First-principles data

[hybrid DFT (HSE06)] BiScO3 in R3c, #161: theoretical minimum direct energy gap = 4.36 eV, theoretical band gap with SOC = 3.83 eV